DFT results

| compound | symmetry | system | method | remark | axial ⁹¹Zr hyperfine coupling b (A∥ = a + 2b) [MHz] |
|---|---|---|---|---|---|
| ordered Hf₀.₅Zr₀.₅O₂ | Pc, No. 7 | defect pair of titanium incorporated on the hafnium sublattice and aluminum incorporated on the hafnium sublattice (Ti_Hf–Al_Hf), polar orthorhombic phase, Hf and Zr in alternate (001) planes, charge 0, spin 1/2, about C1 symmetry, nucleus: Zr with 7 O at 2.01 to 2.28 Å, 2.25 Å from the atom with the most spin | DD-PBE0 on HSE06 geometries | a lower, rearranged state exists; the isotropic part lacks core polarization | -0.50 |